Calculated properties

- Ta4Co5Sb5 (No. 82): r2SCAN lattice parameter a 9.262 Å, c 5.912 Å
- ordered Mg0.5Cd0.5I2 (No. 10): HSE06+D3 lattice parameter a 7.314 Å, b-axis lattice constant 4.213 Å, c 7.511 Å, density 4.890 g cm⁻³, mean NN distance 2.938 Å, angle between the a and c axes of the conventional cell 109.0 deg
- Ga5Al3N5P3 (No. 156), indium substitutional on gallium (site 4 of 5), 1 out of 15: r2SCAN lattice parameter a 3.412 Å, c 22.70 Å, average distance from the dopant site to its 4 nearest neighbors 2.322 Å, relative change in volume per atom 1.246 %
- PdAu2Sn3 (R-3c), Ag substituting for Pd, 1 in 4: r2SCAN lattice parameter a 7.399 Å, c 16.83 Å, average distance from the dopant site to its 8 nearest neighbors 2.878 Å, relative change in volume per atom 1.397 %
- Ge2Si3C3 (Pm), B substituting for C (site 1 of 3), 1 in 12: r2SCAN lattice parameter a 4.811 Å, b-axis lattice constant 3.212 Å, c 6.829 Å, average nearest-neighbor distance at the doped site 1.671 Å, relative change in volume per atom 1.283 %
- Tl2MnCl2Br4 (I4/mmm): HSE06 lattice parameter a 7.343 Å, c 10.05 Å, density 5.232 g cm⁻³, mean NN distance 2.651 Å, smallest interatomic separation 2.260 Å
- CoPd3 (No. 123): PBEsol lattice parameter a 2.695 Å, c 7.516 Å
- Hf2Nb2S7Te (No. 8), arsenic substitutional on sulfur (site 2 of 7), 1 out of 14: r2SCAN+D3(BJ) lattice parameter a 25.07 Å, b-axis lattice constant 3.527 Å, c 6.147 Å, average distance from the dopant site to its 3 nearest neighbors 2.594 Å, relative change in volume per atom 0.708 %
- W2MoGe3Si3 (No. 42), aluminum substitutional on silicon (next to 1 Ge, 4 Mo, 4 Si and 1 W), 1 out of 12: r2SCAN lattice parameter a 4.618 Å, b-axis lattice constant 4.617 Å, c 24.11 Å, average distance from the dopant site to its 10 nearest neighbors 2.654 Å, relative change in volume per atom 0.394 %
- SrPd2Ga (No. 12), lithium substitutional on gallium (site 2 of 2), 1 out of 9: r2SCAN lattice parameter a 9.888 Å, b-axis lattice constant 5.710 Å, c 8.850 Å, average distance from the dopant site to its 6 nearest neighbors 2.612 Å, relative change in volume per atom -0.333 %
- Hf3TiTe8, Bi substituting for Te (next to 3 Hf) in a sheet, 1 in 24: r2SCAN lattice parameter a 7.899 Å, height difference Δz between the highest and lowest atoms 3.699 Å, average distance from the dopant site to its 3 nearest neighbors 2.975 Å, change in the in-plane area per atom -0.394 %
- pyrochlore Ca2Ta2O7, carbon substitutional on oxygen (next to 4 Ca), 1 out of 28: HSE06 lattice parameter a 10.47 Å, average distance from the dopant site to its 4 nearest neighbors 2.384 Å, relative change in volume per atom 0.971 %
- 4H-NbSe2, tellurium substitutional on selenium (site 3 of 4), 1 out of 24: r2SCAN+D3(BJ) lattice parameter a 3.469 Å, c 25.40 Å, average distance from the dopant site to its 3 nearest neighbors 2.783 Å, relative change in volume per atom 1.152 %
- chalcopyrite CuAlS2, antimony substitutional on sulfur, 1 out of 16: r2SCAN lattice parameter a 5.338 Å, c 10.59 Å, average distance from the dopant site to its 4 nearest neighbors 2.534 Å, relative change in volume per atom 2.865 %
- Hf3ZnGa3 (No. 12): r2SCAN lattice parameter a 10.08 Å, b-axis lattice constant 3.960 Å, c 13.11 Å, density 10.87 g cm⁻³, mean NN distance 2.588 Å, angle between the a and c axes of the conventional cell 109.0 deg
- Mg3Zn8Al (No. 160): r2SCAN lattice parameter a 5.132 Å, c 24.99 Å
- Ag3Cu4 (No. 146), lithium substitutional on copper (site 1 of 2), 25% Li doping: r2SCAN lattice parameter a 7.171 Å, c 6.730 Å, average distance from the dopant site to its 12 nearest neighbors 2.723 Å, relative change in volume per atom 1.580 %
- Pb7S5Se2 (No. 2), bismuth substitutional on lead (site 1 of 4), 1 out of 14: r2SCAN lattice parameter a 4.259 Å, b-axis lattice constant 9.514 Å, c 10.46 Å, average distance from the dopant site to its 6 nearest neighbors 2.908 Å, relative change in volume per atom -0.182 %
- FrPbF3 (No. 221), germanium substitutional on lead, 1 out of 7: r2SCAN lattice parameter a 4.804 Å, average distance from the dopant site to its 6 nearest neighbors 2.241 Å, relative change in volume per atom -3.073 %
- Tl2Pb2Se3 (No. 2), indium substitutional on lead, 1 out of 8: PBEsol lattice parameter a 4.261 Å, b-axis lattice constant 6.772 Å, c 7.466 Å, average distance from the dopant site to its 5 nearest neighbors 2.864 Å, relative change in volume per atom -0.742 %
- Pt2PdAl (No. 127): r2SCAN lattice parameter a 5.363 Å, c 4.114 Å
- SnPS3 (No. 14): r2SCAN lattice parameter a 6.572 Å, b-axis lattice constant 7.651 Å, c 11.51 Å
- Na2SrO2 (No. 164), lanthanum substitutional on strontium, 1 out of 6: r2SCAN lattice parameter a 3.770 Å, c 6.282 Å, average distance from the dopant site to its 6 nearest neighbors 2.499 Å
- Sr3Mn2FeO9 (P3m1), Rb substituting for Sr (site 2 of 3), 1 in 9: r2SCAN lattice parameter a 5.391 Å, c 6.605 Å, average distance from the dopant site to its 12 nearest neighbors 2.774 Å, relative change in volume per atom 0.379 %